Simulation summary

Q: What does one-shot HSE06 on r2SCAN+rVV10 orbitals and geometries give for a free-standing (101) slab of polar orthorhombic (Pca21) Hf0.5Zr0.5O2 with 8 cation layers (c-axis polarization, plane-by-plane Hf/Zr alternation, top and bottom each with 1 × (2 F in place of one O) per 37 Å² cell) (remark: not checked against measurements; it may have no barrier to the lower form; only metastable; the k-mesh can miss a band edge)?
A: The ionisation energy (polarization's positive face) is 7.48 eV, the ionisation energy (polarization's negative face) is 9.33 eV, the electron affinity (polarization's positive face) is 2.93 eV, the electron affinity (polarization's negative face) is 4.79 eV and the theoretical band gap (counting any surface states) is 4.5 eV.

Task: estimate the one-shot HSE06 on r2SCAN+rVV10 orbitals and geometries result for an m-HfO2 (-101) slab in vacuum (P21/c, 10 cation layers) (bare surfaces) (remark: not checked against measurements; the k-mesh can miss a band edge).
Answer: ionisation energy (mean of both faces) 7.64 eV, electron affinity (mean of both faces) 1.91 eV and theoretical band gap (counting any surface states) 5.7 eV

Task: estimate the HSE06 on r2SCAN+rVV10 geometries result for a free-standing (011) slab of nonpolar orthorhombic (Pbcn) ZrO2 with 5 cation layers (Miller indices referred to a 5.0 × 5.6 × 5.2 Å cell, clean surface) (remark: this method missed its lab check; the Pbcn crystal isn't quite a minimum; it may have no barrier to the lower form; only metastable; the k-mesh can miss a band edge).
Answer: ionisation energy (from the bulk band edge, mean of both faces) 7.37 eV